Relaxed structures from a DFT study of interstitial H near the interface of HfO2 on Ga-terminated GaAs(001)

They can include metastable forms and reference structures, such as a clean host or a free molecule. Learned potentials proposed many of the starting structures, and made any amorphous part.

A periodic cell (As40Ga48H3Hf38O87, charge +1), relaxed in r2SCAN:
216
Lattice="11.3358 0 0 0 11.3358 0 0.2078 -0.655 27.7449" pbc="T T T"
Ga 8.261 0.073 0.229
Ga 3.27 10.734 0.212
Ga 5.453 8.258 0.256
Ga 11.046 3.012 0.366
Ga 2.53 5.498 0.449
Ga 0.43 8.12 0.586
Ga 8.761 5.609 0.774
H 6.573 3.416 1.081
As 7.182 9.617 1.591
As 4.287 1.182 1.667
As 9.865 1.311 1.683
As 4.189 6.828 1.775
As 1.635 9.784 1.801
As 1.335 4.029 1.88
As 10.17 7.027 2.042
As 7.312 4.255 2.118
Ga 5.837 11.102 3.07
Ga 0.076 11.233 3.082
Ga 2.905 2.662 3.158
Ga 8.598 8.45 3.234
Ga 8.652 2.623 3.344
Ga 5.654 5.608 3.291
Ga 2.908 8.308 3.268
Ga 0.127 5.51 3.41
As 7.148 1.214 4.612
As 1.493 1.251 4.573
As 4.305 4.084 4.622
As 7.174 6.987 4.631
As 4.366 9.779 4.575
As 10.041 9.851 4.607
As 10.004 4.093 4.739
As 1.544 6.944 4.748
Ga 5.759 2.678 6.027
Ga 5.763 8.397 6.05
Ga 2.92 11.172 6.009
Ga 8.611 -0.12 6.059
Ga 0.127 2.668 6.072
Ga 2.956 5.514 6.113
Ga 8.551 5.539 6.084
Ga 0.084 8.401 6.064
As 4.337 1.27 7.418
As 9.989 6.974 7.446
As 7.18 9.803 7.449
As 10.025 1.287 7.489
As 1.524 4.092 7.471
As 7.152 4.106 7.491
As 4.371 6.966 7.487
As 1.51 9.794 7.489
Ga 0.08 5.53 8.827
Ga 0.089 -0.126 8.928
Ga 5.761 -0.114 8.859
Ga 2.975 2.703 8.858
Ga 8.609 2.704 8.914
Ga 5.764 5.556 8.93
Ga 2.932 8.37 8.913
Ga 8.57 8.382 8.862
As 1.577 1.313 10.271
As 7.169 1.276 10.303
As 4.338 4.121 10.316
As 10.025 4.166 10.299
As 1.499 6.888 10.259
As 7.178 7.01 10.32
As 4.372 9.82 10.298
As 9.935 9.795 10.29
Ga 0.21 2.78 11.644
Ga 11.356 8.301 11.582
Ga 2.981 -0.077 11.72
Ga 5.777 2.712 11.715
Ga 8.607 5.604 11.711
Ga 8.486 -0.185 11.792
Ga 2.895 5.504 11.758
Ga 5.777 8.446 11.764
As 10.098 1.332 12.901
As 1.505 9.693 12.863
As 7.18 4.208 13.117
As 4.337 6.992 13.069
As 4.389 1.355 13.202
As 9.966 7.006 13.164
As 1.517 4.094 13.268
As 7.062 9.796 13.361
Ga 11.189 10.887 14.081
Ga 8.612 2.628 14.243
Ga 2.773 8.291 14.393
Ga 5.579 5.47 14.479
Ga 0.266 5.821 14.49
Ga 6.007 0.309 14.739
Ga 3.264 2.977 14.66
Ga 8.72 8.508 14.682
O 7.577 1.284 14.923
O 9.826 9.969 14.958
O 1.624 6.976 15.057
O 4.286 4.388 15.321
H 3.299 9.286 15.471
O 0.606 -0.133 15.746
O 9.074 2.974 16.032
O 3.146 2.013 16.188
O 5.952 6.069 16.188
O 11.113 5.445 16.268
O 8.227 7.787 16.344
O 10.888 8.116 16.487
O 5.858 0.796 16.552
O 5.48 9.089 16.767
Hf 7.858 1.472 17.019
Hf 10.498 10.192 16.96
Hf 1.692 0.914 17.055
Hf 1.369 6.985 17.12
O 3.436 7.243 17.109
O 8.78 -0.188 17.219
O 0.784 2.762 17.151
O 3.378 -0.213 17.308
Hf 10.422 3.82 17.284
Hf 4.231 5.26 17.267
Hf 6.431 7.58 17.447
O 2.2 5.137 17.634
O 1.648 8.977 17.755
Hf 3.741 9.229 17.777
Hf 9.722 7.335 17.888
Hf 4.589 1.452 18.011
O 11.389 0.285 18.2
O 4.086 3.505 18.302
O 9.259 5.32 18.29
O 6.606 2.089 18.602
O 9.212 2.347 18.558
O 5.324 6.152 18.702
O 10.297 9.161 18.754
Hf 1.98 3.573 18.884
O 0.194 6.929 18.869
O 7.912 7.846 18.873
O 2.464 1.559 18.991
O 11.274 3.882 19.204
O 4.975 8.572 19.32
O 4.935 0.215 19.499
Hf 0.885 8.988 19.662
Hf 10.594 1.176 19.841
O 2.72 10.099 20.015
O 2.54 7.374 20.052
Hf 9.641 4.752 20.183
Hf 7.652 2.176 20.31
O 8.827 0.506 20.437
Hf 4.511 6.84 20.534
O 2.283 4.63 20.598
O 0.227 10.775 20.662
O 7.719 4.188 20.79
Hf 7.97 8.133 20.807
Hf 4.877 10.055 20.782
Hf 2.315 0.467 21.089
O 0.8 1.914 21.058
O 9.726 2.801 21.097
O 9.262 6.577 21.096
O 6.791 9.754 21.246
O 5.036 4.872 21.255
O 6.464 6.923 21.298
Hf 1.466 6.429 21.506
O 0.455 8.209 21.523
O 11.161 5.136 21.558
O 9.273 9.454 21.624
O 3.526 2.237 21.68
O 6.742 1.203 21.84
O 4.418 8.403 21.996
O 4.09 -0.082 22.189
Hf 3.448 4.129 22.229
Hf 8.076 -0.34 22.271
Hf 6.713 5.117 22.345
Hf 11.282 3.172 22.447
O 3.236 6.274 22.449
Hf 11.09 9.911 22.622
O 1.617 -0.526 22.751
Hf 10.053 6.369 23.082
O 9.895 0.222 23.185
O 1.678 3.913 23.228
Hf 4.686 1.471 23.311
O 7.999 6.384 23.346
O 6.421 3.243 23.361
O 0.704 6.469 23.549
O 9.916 4.29 23.563
O 10.131 8.365 23.725
Hf 4.228 7.72 23.886
O 0.33 2.022 24.034
O 5.577 5.747 24.02
O 7.624 10.302 24.076
O 3.974 3.443 24.176
O 2.996 1.161 24.499
O 4.405 9.894 24.495
O 2.362 8.341 24.562
O 6.053 8.095 24.716
Hf 2.448 10.434 24.691
O 5.948 0.881 24.766
O 0.191 10.258 24.78
Hf 7.192 2.552 25.031
Hf 1.947 2.937 25.067
Hf 10.564 0.729 25.153
O 9.13 2.185 25.331
O 3.394 6.153 25.254
O 9.666 6.338 25.307
Hf 7.412 6.636 25.295
Hf 1.449 6.606 25.416
Hf 6.221 10.034 25.386
O 7.754 4.486 25.459
Hf 9.905 4.327 25.581
O 0.639 4.601 25.594
Hf 9.979 8.8 25.635
Hf 4.787 4.748 25.656
O 8.083 8.393 26.18
O 0.534 1.807 26.453
O 5.848 2.94 26.546
O 9.629 10.669 26.495
O 3.172 3.862 26.648
O 11.503 7.927 26.565
O 2.471 10.685 26.618
O 5.897 6.2 26.718
O 6.97 0.145 27.053
O 4.959 9.149 27.223
H 8.253 5.87 27.488
O 1.806 6.277 27.525
Ga 5.762 1.452 27.619
O 10.04 3.721 27.574

A periodic cell (As40Ga48H3Hf38O87, charge -1), relaxed in r2SCAN:
216
Lattice="11.3358 0 0 0 11.3358 0 0.2078 -0.655 27.7449" pbc="T T T"
Ga 3.311 10.805 0.2
Ga 8.222 11.23 0.186
Ga 6.043 2.792 0.312
Ga 5.375 8.216 0.286
Ga 10.998 2.975 0.39
Ga 2.467 5.475 0.465
Ga 0.426 8.147 0.609
Ga 8.695 5.575 0.784
As 4.465 1.276 1.529
As 7.149 9.524 1.649
As 9.781 1.262 1.666
As 4.14 6.788 1.813
As 1.635 9.84 1.801
As 1.325 3.963 1.896
As 7.129 4.204 1.976
As 10.149 7.002 2.035
Ga 5.814 11.123 3.025
Ga 2.985 2.571 3.084
Ga 0.03 11.242 3.07
Ga 8.543 2.673 3.249
Ga 5.66 5.574 3.293
Ga 2.876 8.322 3.256
Ga 8.569 8.385 3.265
Ga 0.112 5.482 3.392
As 1.492 1.247 4.546
As 7.135 1.215 4.598
As 4.283 4.06 4.617
As 4.356 9.782 4.561
As 10.016 9.832 4.606
As 9.957 4.07 4.698
As 1.522 6.934 4.739
As 7.143 6.954 4.672
Ga 8.596 -0.117 6.037
Ga 0.11 2.663 6.023
Ga 5.741 2.663 6.01
Ga 5.742 8.403 6.042
Ga 2.897 11.16 5.986
Ga 2.942 5.502 6.091
Ga 8.536 5.507 6.08
Ga 0.063 8.389 6.053
As 4.318 1.256 7.412
As 9.97 6.958 7.444
As 7.165 9.809 7.446
As 10.021 1.283 7.476
As 1.498 4.085 7.454
As 7.137 4.082 7.498
As 4.354 6.959 7.483
As 1.495 9.782 7.486
Ga 2.957 2.697 8.837
Ga 0.067 5.523 8.82
Ga 8.555 8.378 8.848
Ga 0.078 -0.132 8.915
Ga 5.746 -0.115 8.854
Ga 8.604 2.69 8.908
Ga 5.755 5.55 8.919
Ga 2.918 8.361 8.907
As 1.568 1.309 10.268
As 7.161 1.27 10.309
As 4.325 4.113 10.305
As 10.017 4.159 10.303
As 1.484 6.88 10.261
As 7.171 7.004 10.32
As 4.363 9.813 10.299
As 9.923 9.788 10.287
Ga 0.208 2.777 11.646
Ga 11.341 8.296 11.583
Ga 2.972 -0.08 11.716
Ga 5.769 2.716 11.71
Ga 2.889 5.496 11.75
Ga 8.604 5.602 11.717
Ga 8.478 -0.193 11.793
Ga 5.772 8.44 11.763
As 10.092 1.329 12.902
As 1.498 9.685 12.86
As 7.169 4.214 13.128
As 4.331 6.983 13.062
As 4.385 1.36 13.199
As 9.96 7.003 13.182
As 1.516 4.097 13.274
As 7.056 9.786 13.37
Ga 11.183 10.88 14.08
Ga 8.609 2.633 14.245
Ga 2.783 8.296 14.394
Ga 5.581 5.495 14.504
Ga 0.275 5.829 14.508
Ga 6.01 0.317 14.731
Ga 3.274 2.994 14.664
Ga 8.708 8.501 14.717
O 7.592 1.273 14.918
O 9.827 9.958 14.962
O 1.64 6.98 15.075
O 4.297 4.4 15.335
H 3.35 9.282 15.445
O 0.607 -0.135 15.737
O 9.065 2.986 16.031
O 3.15 2.015 16.178
O 5.943 6.109 16.209
O 11.118 5.44 16.273
O 8.219 7.809 16.39
O 5.859 0.816 16.535
O 10.89 8.109 16.5
O 5.474 9.122 16.851
Hf 1.698 0.914 17.044
Hf 7.866 1.471 17.024
Hf 10.509 10.187 16.965
O 0.788 2.761 17.142
Hf 1.388 7 17.142
O 8.789 -0.19 17.211
O 3.453 7.272 17.167
O 3.376 -0.218 17.273
Hf 10.425 3.818 17.295
Hf 4.24 5.272 17.292
Hf 6.41 7.6 17.522
O 2.209 5.141 17.634
O 1.655 8.996 17.76
Hf 9.722 7.341 17.916
Hf 3.746 9.266 17.892
Hf 4.595 1.43 18.01
O 11.399 0.288 18.189
O 4.097 3.499 18.294
O 9.267 5.324 18.308
O 9.227 2.339 18.539
O 6.611 2.067 18.614
O 5.34 6.124 18.735
O 10.31 9.169 18.759
Hf 1.991 3.567 18.882
O 0.207 6.937 18.876
O 7.922 7.849 18.923
O 2.493 1.551 18.973
O 11.286 3.892 19.195
O 4.967 0.093 19.409
O 5.033 8.529 19.373
Hf 0.899 8.989 19.675
Hf 10.608 1.153 19.847
O 2.754 10.091 20.001
O 2.563 7.376 20.052
Hf 9.649 4.745 20.205
Hf 7.676 2.166 20.321
O 8.838 0.486 20.424
O 2.307 4.633 20.576
Hf 4.532 6.815 20.593
O 0.25 10.767 20.652
O 7.74 4.17 20.839
Hf 4.916 10.038 20.83
Hf 7.976 8.108 20.869
O 0.825 1.907 21.038
Hf 2.347 0.468 21.11
O 9.747 2.777 21.071
O 9.288 6.571 21.113
O 5.064 4.834 21.29
O 6.813 9.745 21.306
O 6.479 6.887 21.354
Hf 1.475 6.42 21.505
O 0.483 8.209 21.518
O 11.179 5.11 21.551
O 9.29 9.454 21.636
O 3.538 2.228 21.674
O 6.769 1.211 21.833
O 4.429 8.397 22.02
O 4.149 -0.051 22.182
Hf 3.444 4.114 22.229
Hf 8.109 -0.331 22.309
Hf 6.715 5.06 22.434
O 3.25 6.264 22.436
Hf 11.284 3.134 22.459
Hf 11.114 9.904 22.629
O 1.654 -0.531 22.735
O 9.942 0.243 23.141
Hf 10.073 6.33 23.112
O 1.667 3.896 23.204
Hf 4.73 1.504 23.365
O 8.014 6.347 23.382
O 6.398 3.2 23.478
O 9.926 4.25 23.545
O 0.733 6.445 23.528
O 10.173 8.34 23.71
Hf 4.227 7.747 23.942
O 0.36 1.991 24.036
O 5.562 5.731 24.036
O 7.72 10.278 24.101
O 3.939 3.457 24.174
O 3.027 1.158 24.502
O 2.314 8.354 24.544
O 4.378 9.861 24.5
O 6.077 8.064 24.75
O 0.199 10.266 24.744
Hf 2.45 10.436 24.715
O 5.997 0.854 24.772
Hf 1.954 2.937 25.071
Hf 10.559 0.725 25.168
Hf 7.154 2.537 25.231
O 9.138 2.171 25.285
O 3.365 6.216 25.274
O 9.753 6.287 25.286
Hf 1.42 6.614 25.425
Hf 7.44 6.606 25.353
Hf 6.254 10.032 25.391
O 7.824 4.475 25.496
Hf 9.932 4.27 25.582
O 0.655 4.586 25.566
Hf 10.009 8.803 25.62
Hf 4.741 4.775 25.673
O 8.18 8.302 26.203
O 0.497 1.814 26.458
O 5.691 3.144 26.548
O 9.693 10.646 26.507
O 3.09 3.892 26.635
O 11.52 7.956 26.579
O 2.429 10.7 26.633
O 5.896 6.185 26.736
O 6.877 -0.454 27.064
O 4.762 8.978 27.205
H 7.606 1.769 27.267
H 8.288 5.909 27.485
O 1.752 6.259 27.544
O 10.035 3.72 27.589

A periodic cell (As40Ga48H3Hf38O87, charge -1), relaxed in r2SCAN:
216
Lattice="11.3358 0 0 0 11.3358 0 0.2078 -0.655 27.7449" pbc="T T T"
Ga 3.54 10.734 0.202
Ga 8.324 0.405 0.273
Ga 5.876 8.142 0.318
Ga 5.927 2.691 0.419
Ga 11.155 3.002 0.389
Ga 2.552 5.585 0.451
Ga 0.414 8.195 0.545
Ga 8.741 5.569 0.747
H 7.177 7.288 0.767
As 4.351 1.302 1.643
As 4.226 6.94 1.725
As 1.704 9.846 1.738
As 7.179 9.991 1.656
As 9.99 1.389 1.768
As 1.383 4.111 1.896
As 7.161 4.19 1.901
As 10.103 7.105 1.971
Ga 0.16 -0.073 3.09
Ga 5.827 -0.004 3.146
Ga 2.94 2.698 3.148
Ga 8.581 8.627 3.149
Ga 5.691 5.648 3.187
Ga 2.931 8.37 3.226
Ga 8.614 2.767 3.262
Ga 0.103 5.611 3.355
As 7.179 7.08 4.542
As 1.523 1.316 4.586
As 4.342 4.156 4.595
As 4.379 9.859 4.559
As 10.077 9.904 4.6
As 7.193 1.363 4.66
As 9.994 4.182 4.694
As 1.552 7.013 4.714
Ga 2.943 -0.109 6.003
Ga 8.637 -0.052 6.033
Ga 0.114 2.737 6.026
Ga 5.777 2.786 6.04
Ga 8.548 5.642 6.018
Ga 0.101 8.455 6.048
Ga 5.77 8.451 5.995
Ga 2.964 5.566 6.063
As 4.36 1.332 7.41
As 1.528 4.145 7.438
As 9.997 7.028 7.43
As 7.191 9.854 7.416
As 10.038 1.35 7.478
As 7.176 4.207 7.485
As 4.376 7.022 7.455
As 1.521 9.85 7.484
Ga 5.774 -0.07 8.835
Ga 2.974 2.748 8.83
Ga 0.082 5.571 8.801
Ga 8.572 8.432 8.837
Ga 0.094 -0.077 8.911
Ga 8.614 2.764 8.89
Ga 5.768 5.624 8.91
Ga 2.937 8.411 8.889
As 1.499 6.924 10.244
As 7.181 1.319 10.288
As 1.583 1.355 10.259
As 4.344 4.166 10.287
As 10.036 4.204 10.292
As 7.189 7.055 10.315
As 9.94 9.836 10.278
As 4.381 9.855 10.279
Ga 0.211 2.807 11.638
Ga 11.349 8.329 11.573
Ga 2.976 -0.055 11.697
Ga 5.778 2.755 11.686
Ga 2.895 5.528 11.732
Ga 8.614 5.633 11.706
Ga 5.773 8.471 11.75
Ga 8.487 -0.156 11.78
As 10.101 1.353 12.903
As 1.508 9.707 12.856
As 4.335 7.006 13.05
As 7.182 4.234 13.117
As 4.391 1.385 13.16
As 9.965 7.027 13.175
As 1.524 4.122 13.254
As 7.063 9.8 13.352
Ga 11.162 10.872 14.066
Ga 8.601 2.638 14.246
Ga 2.782 8.301 14.394
Ga 5.579 5.503 14.483
Ga 0.274 5.837 14.497
Ga 3.266 2.984 14.639
Ga 6.006 0.325 14.678
Ga 8.687 8.49 14.725
O 7.592 1.266 14.901
O 9.814 9.942 14.952
O 1.638 6.984 15.078
O 4.296 4.388 15.299
H 3.357 9.273 15.446
O 0.574 -0.162 15.73
O 9.038 2.964 16.044
O 3.122 2 16.147
O 11.11 5.41 16.249
O 5.933 6.097 16.195
O 8.203 7.806 16.406
O 5.827 0.815 16.48
O 10.876 8.084 16.509
O 5.473 9.11 16.854
Hf 1.661 0.899 17.017
Hf 7.835 1.438 17.016
Hf 10.486 10.16 16.96
O 0.773 2.745 17.108
Hf 1.399 6.99 17.145
O 3.329 -0.24 17.188
O 8.761 -0.216 17.196
O 3.465 7.251 17.179
Hf 10.413 3.806 17.271
Hf 4.224 5.234 17.256
Hf 6.376 7.573 17.534
O 2.196 5.115 17.621
O 1.664 8.972 17.769
Hf 9.704 7.321 17.932
Hf 3.763 9.294 17.904
Hf 4.56 1.355 17.966
O 11.373 0.27 18.183
O 4.075 3.446 18.252
O 9.259 5.288 18.294
O 6.554 1.943 18.63
O 9.168 2.301 18.563
O 5.334 6.027 18.714
Hf 1.984 3.52 18.847
O 10.298 9.146 18.757
O 0.193 6.905 18.869
O 7.893 7.806 18.945
O 2.48 1.502 18.952
O 4.931 -0.165 19.22
O 11.259 3.811 19.181
O 5.028 8.419 19.359
Hf 0.881 8.938 19.672
Hf 10.594 1.107 19.857
O 2.517 7.297 20.026
O 2.723 10.034 20.014
Hf 9.614 4.655 20.18
Hf 7.659 2.064 20.305
O 8.84 0.399 20.437
Hf 4.488 6.703 20.533
O 2.272 4.553 20.56
O 0.23 10.715 20.664
O 7.702 4.069 20.813
Hf 4.887 9.949 20.813
Hf 7.911 7.988 20.901
Hf 2.291 0.39 21.144
O 0.791 1.846 21.065
O 9.713 2.705 21.094
O 9.287 6.502 21.053
O 5.005 4.69 21.267
O 6.406 6.745 21.32
O 6.76 9.631 21.38
O 11.136 5.022 21.536
Hf 1.422 6.345 21.465
O 0.454 8.15 21.515
O 9.25 9.358 21.639
O 3.474 2.131 21.704
O 6.747 1.094 21.802
O 4.341 8.305 21.942
O 4.139 -0.124 22.149
Hf 3.378 4.016 22.235
Hf 8.09 -0.427 22.312
Hf 6.646 4.89 22.401
O 3.204 6.174 22.394
Hf 11.226 3.079 22.489
Hf 11.083 9.833 22.642
O 1.634 10.706 22.753
Hf 10.032 6.266 23.082
O 9.921 0.175 23.156
O 1.613 3.853 23.221
O 7.957 6.238 23.239
Hf 4.694 1.411 23.401
O 6.307 2.99 23.523
O 0.683 6.386 23.497
O 9.922 4.223 23.602
O 10.135 8.298 23.723
Hf 4.128 7.597 23.832
O 0.356 1.919 24.039
O 5.514 5.61 23.972
O 3.878 3.354 24.183
O 7.765 10.207 24.154
O 6.055 7.972 24.445
O 4.347 9.71 24.446
O 2.989 1.06 24.531
O 2.27 8.265 24.518
Hf 2.42 10.344 24.735
O 5.928 0.639 24.805
O 11.509 10.214 24.792
Hf 1.906 2.897 25.096
Hf 10.561 0.687 25.178
O 3.304 6.076 25.177
O 9.588 6.311 25.203
Hf 7.341 6.496 25.192
O 9.153 2.153 25.331
Hf 7.132 2.311 25.296
Hf 6.186 9.775 25.299
O 7.697 4.353 25.356
Hf 1.372 6.543 25.398
O 0.575 4.545 25.595
Hf 9.831 8.765 25.613
Hf 9.789 4.286 25.665
Hf 4.741 4.659 25.655
O 7.925 8.281 26.126
O 0.584 1.714 26.468
O 11.375 7.897 26.53
O 9.573 10.641 26.503
O 5.728 3.021 26.598
O 5.83 6.143 26.572
O 2.602 10.513 26.648
O 3.092 3.874 26.661
H 8.661 5.54 27.087
O 7.344 0.963 27.204
O 5.262 9.156 27.177
O 1.768 6.315 27.497
O 10.105 3.622 27.615

A periodic cell (As40Ga48H3Hf38O87, charge -1), relaxed in r2SCAN:
216
Lattice="11.3358 0 0 0 11.3358 0 0.2078 -0.655 27.7449" pbc="T T T"
Ga 10.893 2.894 0.223
Ga 3.395 10.857 0.248
Ga 8.362 0.373 0.256
Ga 5.532 8.304 0.258
Ga 5.955 2.67 0.411
Ga 2.499 5.492 0.471
Ga 0.432 8.142 0.593
Ga 8.707 5.593 0.76
As 7.212 9.761 1.554
As 4.379 1.288 1.671
As 1.27 3.973 1.823
As 4.224 6.837 1.754
As 1.692 9.805 1.792
As 9.977 1.288 1.879
As 7.208 4.118 1.935
As 10.15 7.024 2.027
Ga 2.894 2.667 3.123
Ga 5.818 11.155 3.082
Ga 5.724 5.558 3.217
Ga 8.6 8.499 3.184
Ga 0.147 11.184 3.179
Ga 8.607 2.679 3.33
Ga 2.935 8.302 3.25
Ga 0.136 5.492 3.362
As 7.156 1.232 4.634
As 1.532 1.267 4.614
As 4.316 4.096 4.593
As 7.18 7.001 4.585
As 4.375 9.782 4.579
As 10.05 9.819 4.644
As 9.998 4.115 4.729
As 1.548 6.935 4.724
Ga 5.752 2.691 6.015
Ga 5.772 8.39 6.023
Ga 2.944 11.176 6.02
Ga 8.62 -0.114 6.057
Ga 0.118 2.678 6.056
Ga 2.97 5.516 6.083
Ga 8.555 5.566 6.055
Ga 0.094 8.371 6.068
As 4.352 1.276 7.432
As 7.183 9.799 7.445
As 10.03 1.294 7.493
As 1.53 4.097 7.458
As 7.157 4.122 7.477
As 4.375 6.969 7.479
As 9.993 6.964 7.461
As 1.514 9.791 7.488
Ga 2.973 2.704 8.849
Ga 0.087 5.521 8.826
Ga 0.093 -0.127 8.921
Ga 5.771 -0.115 8.857
Ga 8.608 2.715 8.903
Ga 5.77 5.561 8.917
Ga 2.935 8.369 8.905
Ga 8.574 8.383 8.859
As 1.578 1.315 10.271
As 7.175 1.282 10.305
As 4.339 4.126 10.305
As 10.03 4.162 10.306
As 1.498 6.888 10.26
As 7.186 7.005 10.323
As 4.372 9.82 10.296
As 9.937 9.796 10.291
Ga 11.351 8.299 11.586
Ga 2.974 -0.082 11.717
Ga 5.776 2.723 11.705
Ga 0.215 2.778 11.652
Ga 2.895 5.499 11.749
Ga 8.617 5.602 11.723
Ga 8.488 -0.185 11.79
Ga 5.775 8.439 11.755
As 10.099 1.33 12.905
As 1.501 9.684 12.871
As 7.179 4.21 13.13
As 4.336 6.984 13.056
As 4.383 1.367 13.184
As 9.966 7.009 13.186
As 1.516 4.107 13.275
As 7.058 9.782 13.354
Ga 11.163 10.862 14.078
Ga 8.607 2.62 14.251
Ga 2.792 8.289 14.4
Ga 5.588 5.496 14.495
Ga 0.275 5.837 14.523
Ga 6.013 0.315 14.691
Ga 3.271 2.994 14.656
Ga 8.692 8.493 14.722
O 7.607 1.243 14.911
O 9.803 9.954 14.965
O 1.649 6.976 15.092
O 4.302 4.396 15.317
H 3.372 9.272 15.438
O 0.567 -0.14 15.739
O 9.038 2.971 16.043
O 3.13 2.033 16.178
O 5.937 6.112 16.201
O 11.084 5.443 16.272
O 8.211 7.808 16.396
O 5.825 0.845 16.481
O 10.897 8.119 16.51
O 5.481 9.14 16.849
Hf 1.647 0.93 17.025
Hf 7.831 1.456 17.028
Hf 10.478 10.186 16.974
O 0.772 2.78 17.098
O 3.314 -0.21 17.169
O 8.749 -0.2 17.217
Hf 1.413 7.028 17.162
O 3.479 7.281 17.195
Hf 10.404 3.82 17.283
Hf 4.229 5.264 17.272
Hf 6.378 7.597 17.53
O 2.199 5.145 17.624
O 1.676 9.003 17.795
Hf 9.719 7.332 17.915
Hf 3.775 9.343 17.91
Hf 4.548 1.39 17.953
O 11.359 0.309 18.187
O 4.079 3.478 18.268
O 9.265 5.311 18.309
O 6.545 1.972 18.64
O 9.161 2.342 18.561
O 5.342 6.057 18.73
O 10.298 9.164 18.763
Hf 1.992 3.56 18.86
O 0.203 6.932 18.872
O 7.906 7.828 18.918
O 2.472 1.532 18.956
O 4.911 -0.163 19.175
O 11.267 3.822 19.189
O 5.036 8.45 19.361
Hf 0.878 8.973 19.696
Hf 10.596 1.157 19.865
O 2.716 10.078 20.03
O 2.533 7.357 20.059
Hf 9.635 4.705 20.196
Hf 7.652 2.132 20.311
O 8.829 0.465 20.431
O 2.32 4.624 20.549
Hf 4.51 6.755 20.552
O 0.222 10.764 20.673
O 7.719 4.133 20.828
Hf 4.89 9.992 20.803
Hf 7.926 8.069 20.866
Hf 2.303 0.44 21.145
O 0.804 1.895 21.074
O 9.726 2.754 21.095
O 9.273 6.55 21.067
O 5.054 4.767 21.31
O 6.436 6.827 21.346
O 6.783 9.716 21.286
O 11.176 5.103 21.512
Hf 1.454 6.402 21.497
O 0.431 8.177 21.532
O 9.255 9.402 21.649
O 3.51 2.192 21.674
O 6.724 1.169 21.811
O 4.375 8.364 21.96
O 4.155 -0.064 22.128
Hf 3.41 4.068 22.227
Hf 8.095 -0.363 22.299
Hf 6.703 4.995 22.427
O 3.24 6.228 22.43
Hf 11.25 3.131 22.485
Hf 11.071 9.924 22.676
O 1.639 10.756 22.754
Hf 10.056 6.384 23.05
O 9.889 0.187 23.185
O 1.646 3.889 23.19
O 7.99 6.352 23.309
Hf 4.744 1.474 23.36
O 6.394 3.084 23.536
O 9.9 4.339 23.497
O 0.699 6.441 23.528
O 10.148 8.367 23.748
Hf 4.136 7.68 23.86
O 0.303 2.014 24.07
O 5.598 5.655 24.053
O 7.617 10.246 24.073
O 3.947 3.423 24.175
O 4.345 9.811 24.438
O 3.012 1.121 24.469
O 6.005 8.024 24.592
O 2.292 8.327 24.552
Hf 2.399 10.424 24.737
O 5.917 0.749 24.826
O 0.194 10.298 24.827
O 9.143 2.249 25.12
Hf 1.954 2.92 25.082
O 3.358 6.145 25.218
Hf 10.586 0.779 25.344
Hf 7.156 2.394 25.282
O 9.625 6.346 25.282
Hf 7.379 6.564 25.27
Hf 6.153 9.889 25.315
Hf 1.412 6.569 25.425
Hf 9.853 4.31 25.528
O 7.757 4.448 25.496
O 0.621 4.592 25.552
Hf 4.771 4.715 25.693
Hf 9.897 8.745 25.657
O 7.969 8.343 26.136
O 0.803 1.771 26.446
O 9.551 10.569 26.484
O 5.768 3.082 26.642
O 3.12 3.891 26.641
O 11.453 7.906 26.577
O 5.853 6.242 26.7
O 2.52 10.628 26.654
H 9.923 1.409 27.067
O 7.331 0.892 27.195
O 5.093 9.252 27.2
O 10.066 3.81 27.526
H 8.203 5.934 27.532
O 1.798 6.284 27.532
